{"compound": "Ga2O3 (amorphous)", "system": "O atom (neighbours Ga at 1.85 Å (which has 5 O), Ga at 1.89 Å (4 O), Ga at 1.90 Å (5 O); 2.39 Å from the defect) at an O vacancy (charge +2; the missing O was bonded to 4 Ga; nearest metals Ga at 2.0 Å, Ga at 2.1 Å, Ga at 2.5 Å, Ga at 2.7 Å and Ga at 3.1 Å), spectrum broadened by 1 eV, photon energies calibrated using the experimental ZnO peak", "method": "r²SCAN with half a core hole", "remark": "not checked against measurements; a learned potential made the glass", "O K-edge absorption cross section at the 1st of 3 peaks [Mb]": 1.20, "X-ray absorption cross-section σ at the 2nd of 3 O K-edge peaks [Mb]": 1.35, "O K-edge absorption cross section at the 3rd of 3 peaks [Mb]": 0.55}
{"compound": "reaction Ir(acac)(CO)2* → Ir(acac)(CO)* + CO* on Ir(111) precovered with 5.6 NH per nm²", "system": "1.61 nm² cell, acac: acetylacetonate", "method": "harmonic transition-state theory on rev-vdW-DF2", "remark": "this method missed its lab check on clean surfaces' barriers; the layer has a lower arrangement that the search missed; the search may have missed a lower arrangement of the layer; may be too fast, as any rise to the separated fragments isn't counted", "log₁₀ of the forward rate constant kf (s⁻¹) at 200 °C": 5.3, "log₁₀ of the forward rate constant kf (s⁻¹) at 300 °C": 6.7, "log₁₀ of the forward rate constant kf (s⁻¹) at 400 °C": 7.7, "log10(sr) at 300 °C, with sr the reactive sticking coefficient without blocking by the layer": 0.0}
{"compound": "diamond (carbon)", "system": "Si_C-V_C complex, overall spin moment 2 μB when the defect charge is 0, 1 μB when it is -1", "method": "HISS", "remark": "such values missed their lab check", "vertical luminescence energy for conduction-band electron capture, initial defect charge 0 [eV]": 3.90, "vertical optical ionization energy, electron to the conduction band, initial charge state -1 [eV]": 4.49, "vertical emission energy for radiative capture of a hole by the defect in charge state -1 [eV]": 1.52, "optical ionization energy (vertical) for hole detrapping from charge 0 [eV]": 2.12}
{"compound": "Ni2Al3", "space_group": "P-3m1", "system": "Mo migration by the vacancy mechanism, on Ni's site, paired with a vacancy of Ni", "method": "RPBE on r²SCAN geometries", "remark": "the same calculation in r2SCAN missed its lab check; an upper bound", "activation energy for diffusion with a frozen-in vacancy concentration [eV]": 1.45}
{"compound": "YAG (yttrium aluminum garnet)", "space_group": "Ia-3d", "system": "point defect Be_Y", "method": "hybrid DFT (HSE06)", "remark": "not checked against measurements", "zero-phonon line for electron capture in charge state 0 [eV]": 4.98, "reorganization energy for electron capture by the q = 0 defect [eV]": 1.37, "avg. phonon energy (e⁻ capture at q = 0) [meV]": 67, "lower bound on the electron–phonon coupling strength (Huang–Rhys S) for electron capture at defect charge 0": 20.4, "classical electron capture barrier ΔEb (initial charge 0) [eV]": 2.38, "vertical emission energy for radiative electron capture by the 0 state [eV]": 3.61}
{"compound": "ruthenium metal (Ru)", "space_group": "P63/mmc", "system": "periodically ordered alloy containing 1 Co_Ru per 16 Ru lattice sites, electrically neutral P-6m2 cell of Ru15Co, tensile test along [0001], fully relaxed apart from the imposed strain", "method": "DFT (r2SCAN)", "ε_trans along [2-1-10] at ε_axial = +10% [%]": -1.7, "ε_trans along [2-1-10] at ε_axial = +12.5% [%]": -2.1}
{"compound": "α-Al2O3", "space_group": "R-3c", "system": "Zn on Al's site next to a vacancy of Al, charge -2, spin 1, about C1 symmetry, nucleus: O with 2 Al at 1.85 to 1.90 Å and 1 Zn at 2.12 Å, 3.25 Å from the atom with the most spin", "method": "hybrid DFT (HSE06)", "p-orbital spin population in the atom's PAW sphere [electrons]": 0.638}
{"compound": "V_O plus 2 N replacing 2 neighboring O, near the a-Al2O3/a-InGaZnO4 heterointerface", "system": "depth in a-Al2O3 = 0.4 Å, relative to interface 2", "method": "DFT (r2SCAN)", "remark": "one site in one model; involves a charge at which two N have bonded as N2 or its anion; includes a wider rearrangement of the stack; an unsure charge correction; the same calculation in HSE06 missed its lab check", "ε(+6/+5) − E_VBM, a-InGaZnO4 [eV]": 0.93, "ε(+5/+3) − E_VBM, a-InGaZnO4 [eV]": 1.27}
{"compound": "zinc(II) oxide (ZnO)", "system": "point defect Sb_Zn, charge state +3", "method": "HSE06 (partly with r²SCAN force constants) + T-matrix", "remark": "not checked against measurements; the defect's scattering is probably a little low; a charged defect's resonance can depend on the cell's size; the change in the bonds probably reaches beyond the atoms calculated", "ν_res, lowest resonant scattering frequency of phonons, sharp or broad, from phase shifts [THz]": 2.1}
{"compound": "amorphous oxide of In and Ga in the atomic ratio 1:2", "system": "In atom (bonded to 6 O; to 5 O without the defect; 3.41 Å from the defect) at an O vacancy (charge 0; the missing O was bonded to 3 Ga; nearest metals Ga at 1.5 Å, Ga at 1.6 Å, Ga at 2.6 Å, In at 3.1 Å and Ga at 3.4 Å)", "method": "DFT (r2SCAN)", "remark": "not checked against measurements; a learned potential made the glass; with the core hole its sign may differ", "initial-state In 1s core-level shift (CLS) from the mean In binding energy in the defect-free film [eV]": -0.58, "initial-state ΔBE(In 1s) vs. the same atom without the defect [eV]": -0.26}
{"compound": "bare zinc-blende ZnS(110)", "system": "C atom (bonded to 2 H, O and C) of intact adsorbed EtOH, at a coverage of 0.82/nm²", "method": "r²SCAN+rVV10", "internuclear distance of the carbon-hydrogen bond [angstrom]": 1.09, "internuclear distance of the carbon-oxygen bond [angstrom]": 1.45, "internuclear distance of the carbon-carbon bond [angstrom]": 1.51, "perpendicular height above the outermost heavy atom of the adsorbate-free substrate [angstrom]": 2.3}
{"compound": "SiO2(101) (α-cristobalite, 4.9 single silanols/nm²)", "system": "band of the Si-O stretch of OH bonded to Si (mixed with the motion of the slab's own bonds; bend of OH bonded to Si; 5 modes per cell) at the reacting site before the step O-Ru(C5H5)(CO)2* + H2O → O-Ru(OH)(CO)2* + CpH (earlier: RuCpEt(CO)2 binds at O-H and loses Et as C2H6), simulation cell of 1.6 nm²", "method": "DFT-PBEsol", "mean bond distance of the stretching bonds [angstrom]": 1.644}
{"compound": "hydroxylated monoclinic HfO2(-111), with 2.3 terminal OH and 2.3 bridging OH per nm²", "system": "Cl atom (bonded to Sn; one of 2 alike) of intact adsorbed SnCl4, coverage 0.76 per nm²", "method": "r²SCAN ΔSCF on r²SCAN+rVV10 geometries", "remark": "not checked against measurements; a bond of the surface opens", "EB(Cl 2p3/2) − EB(Cl 2p3/2, Cl bonded to Sn in SnCl4 gas) [eV]": -2.36, "Cl 2p3/2 BE shift, initial-state part (reference: Cl bonded to Sn in gas-phase SnCl4) [eV]": -1.09, "final-state term of ΔBE(Cl 2p3/2) vs. gas-phase SnCl4 (reference Cl bonded to Sn) [eV]": -1.27}
{"compound": "surface reaction Hf(NH2)Br3_ads → Hf(NH)Br3_ads + H_ads on HfN(100), Hf/N termination", "method": "harmonic transition-state theory on RPBE//rev-vdW-DF2", "log₁₀ of the forward rate constant kf (s⁻¹) at 200 °C": -0.5, "log₁₀ of the forward rate constant kf (s⁻¹) at 300 °C": 1.9, "log₁₀ of the forward rate constant kf (s⁻¹) at 400 °C": 3.6, "log10 of the backward rate constant in site⁻¹ s⁻¹ at 300 °C and unit coverages": -3.3}
{"compound": "initially bare rutile GeO2(110), after replacing 8.4 O per nm² by 2 F each", "system": "1.07 nm² cell", "method": "rev-vdW-DF2//r²SCAN+rVV10", "remark": "sensitive to the slab's thickness", "surface-modification-induced change in vacuum level relative to the electrostatic potential at the slab center [eV]": 1.29}
{"compound": "vapor-phase ligand metathesis of Ta(CH3)3I2 with Al(CH3)3 giving Ta(CH3)4I and Al(CH3)2I", "method": "PBE0-D3(BJ)//ωB97X-D3(BJ)", "remark": "not checked against measurements; the saddle lies below the separated products; a lower saddle may exist", "H(TS) − H(separated reactants) at 298 K on the singlet (S = 0) surface [kJ/mol]": -16.1}
{"compound": "In atom occupying an Ru site in amorphous Ru50Zr50", "system": "average over sites", "method": "RPBE on r²SCAN geometries", "remark": "not checked against measurements; a learned potential made the glass", "E_f of the substitutional defect relative to bulk In and bulk Ru [eV]": 0.43}
{"compound": "o-phase Hf0.5Zr0.5O2 MIM stack with TiN(111) as both electrodes", "system": "Ti atom (bonded to 2 O at 1.97 to 2.21 Å, 3 N at 1.99 to 2.10 Å and 1 F at 2.22 Å; bonded to the added F; in the electrode's outer plane that the polarization points towards) at interstitial F (1.1 Å outside the electrode's outer plane that the polarization points towards) in a stack", "method": "PBEsol ΔSCF on r²SCAN geometries", "remark": "atoms' shifts narrowly missed their lab check; one small model of the interface; the stack's own moments are left out", "Ti 2p3/2 XPS peak position in binding energy (EF = 0, calibrated to one measured peak) [eV]": 455.34, "shift in the titanium 2p binding energy from its average in the interior of the electrode in the structure without the defect [eV]": -0.23, "Ti 2p initial-state shift with respect to the average binding energy in the electrode interior of the defect-free stack [eV]": -0.21, "final-state contribution to the Ti 2p core-level shift relative to the mean line inside the electrode without the defect [eV]": -0.02}
{"compound": "amorphous oxide of In and Zn in the atomic ratio 1:3", "system": "Zn atom (bonded to 4 O; 3.82 Å from the defect) at interstitial H (charge +1; as a hydroxyl; nearest metals Zn at 2.3 Å, Zn at 2.5 Å, In at 2.6 Å, In at 2.9 Å and Zn at 2.9 Å)", "method": "DFT (r2SCAN)", "remark": "not checked against measurements; a learned potential made the glass; includes a lasting rearrangement of the glass; without the cell's charged background, about 0.2 eV higher per unit of positive charge; with the core hole its sign may differ", "initial-state Zn 1s core-level shift (CLS) from the mean Zn binding energy in the defect-free film [eV]": -0.06, "initial-state ΔBE(Zn 1s) vs. the same atom without the defect [eV]": 0.25}
{"compound": "amorphous phase of SnO2", "system": "one N2 molecule", "method": "transition-state theory on PBE0-D3(BJ) on r²SCAN+rVV10 geometries", "remark": "not checked against measurements; a learned potential made the glass; for the intact gas, which may also react with the glass; uncertain by an order of magnitude or more; a real film may be far more permeable; in some cells a lower path may be missing, or what the saddle joins is unconfirmed, or the top is approximate, as no saddle converged", "median log10 gas permeability over 5 cells (mol·m⁻¹·s⁻¹·Pa⁻¹, dilute limit, 25 °C)": -98.9, "median log10 gas permeability over 5 cells (mol·m⁻¹·s⁻¹·Pa⁻¹, dilute limit, 200 °C)": -68.2, "median log10 gas permeability over 5 cells (mol·m⁻¹·s⁻¹·Pa⁻¹, dilute limit, 400 °C)": -52.6}
{"compound": "cubic SrTiO3 (Pm-3m) with Ta on 6.25% of the Ti sites (1.0×10²¹ cm⁻³)", "system": "periodic array of neutral dopants, at the undoped r2SCAN lattice, no spin-orbit coupling", "method": "HSE06 on r²SCAN geometries", "remark": "not checked against measurements; forms that distort the whole host were lower", "Fermi level relative to the conduction band minimum in the rigid-band model of the undoped host with the same number of electrons [eV]": 0.167, "density of states at the Fermi energy for a rigid-band model of the pristine host with equal electron density [per eV per cm³]": 1.1e+22}
{"compound": "In-Ga-Zn oxide (amorphous, 3:1:1 metal atomic ratio)", "system": "O atom (neighbours Ga at 2.09 Å (which has 5 O), In at 2.18 Å (5 O), In at 2.18 Å (6 O), Zn at 2.29 Å (4 O), In at 2.29 Å (6 O)), quenched structure 7, no defects", "method": "HSE06 ΔSCF on r²SCAN geometries", "remark": "not checked against measurements; a learned potential made the glass", "O 1s binding energy relative to the average for oxygen in the defect-free film [eV]": -0.06}
{"compound": "RuH(PF3) adsorbate on RuSi(110) in the CsCl structure, terminated by both Ru and Si, carrying 12.3 preadsorbed Si per nm²", "system": "A = 0.97 nm²", "method": "optB88-vdW//rev-vdW-DF2", "remark": "the same calculation in rev-vdW-DF2 missed its lab check on clean surfaces; the surface itself rearranges", "formation energy referenced to solid Ru and gas-phase HF, PH3 and H2 [eV]": -3.31, "shift in adsorption energy vs. the clean surface (positive if weaker) [eV]": -1.19}
{"compound": "3C-silicon carbide", "system": "point defect Ni_Si, 3C polytype, charge 0, spin 1, about Cs symmetry, nucleus: C with 3 Si at 1.88 to 1.90 Å and 1 Ni at 1.96 Å, 1.96 Å from the atom with the most spin", "method": "r²SCAN on HSE06 geometries", "remark": "in a test radical the isotropic part was over 25% off the all-electron value", "carbon-13 contact hyperfine coupling [MHz]": -3.02, "dipolar ¹³C hyperfine coupling constant T (A∥ = a_iso + 2T) [MHz]": -3.63}